First-principles data

rev-vdW-DF2 run on reaction Mo((CH3)3CNH)(NH2)* → Mo((CH3)3CNH2)(NH)* on Mo/N-terminated β-Mo2N(001) finished: length of the breaking N-H bond in the transition state = 1.32 angstrom, N···H distance in the TS geometry (bond making) = 1.34 angstrom, modulus of the imaginary harmonic frequency of the transition structure on a rigid slab = 1519 1/cm, net charge on the adsorbate at the saddle point (Bader partitioning) = -0.26 e, change in forward activation energy on including zero-point energy = -0.16 eV
harmonic transition-state theory on r2SCAN+rVV10//rev-vdW-DF2 run on the reaction cyclo[CH(SiI)CHCHCHCH]* → (Cp)* + SiI* on Si-terminated CoSi2(111) (remark: the same calculation in rev-vdW-DF2 missed its lab check on barriers) finished: log10 of the forward rate coefficient in s⁻¹ at 200 °C = 7.4, log10 of the forward rate coefficient in s⁻¹ at 300 °C = 8.6, log10 of the forward rate coefficient in s⁻¹ at 400 °C = 9.5, log10 kb (s⁻¹ per site, unit coverages) at 300 °C = 4.6
transition-state theory on HSE06-D3(BJ)//r2SCAN+rVV10 run on pristine anatase TiO2(101), etch step CCl4(g) → CCl3 (near the surface, with no covalent bond to it) + Cl (on 1 Ti), where the CCl3 is held as a cation (CCl4 breaking its C-Cl bond), 1.16 nm² cell (remark: not checked against measurements; the saddle may be that of another motion) finished: lg(r/s⁻¹) per free surface site at 25 °C, starting from the gas at a pressure of 1 Torr = -11.7, lg(r/s⁻¹) per free surface site at 250 °C, starting from the gas at a pressure of 1 Torr = -5.7, lg(r/s⁻¹) per free surface site at 600 °C, starting from the gas at a pressure of 1 Torr = -2.3, log10 of the rate coefficient in s⁻¹ for crossing the activation barrier from the adsorbed state, 25 °C = -11.2, log10 of the rate coefficient in s⁻¹ for crossing the activation barrier from the adsorbed state, 250 °C = -0.7, log10 of the rate coefficient in s⁻¹ for crossing the activation barrier from the adsorbed state, 600 °C = 4.8
scalar-relativistic Hartree-Fock run on free pair of neutral technetium and thallium atoms, lowest electronic state found, relative to the separate atoms (remark: not checked against measurements) finished: interatomic potential at 0.4 Å = 7917.5 eV, interatomic potential at 0.45 Å = 5521.2 eV, interatomic potential at 0.5 Å = 3955.6 eV, interatomic potential at 0.6 Å = 2185.3 eV, interatomic potential at 0.7 Å = 1273.6 eV, interatomic potential at 0.8 Å = 754.8 eV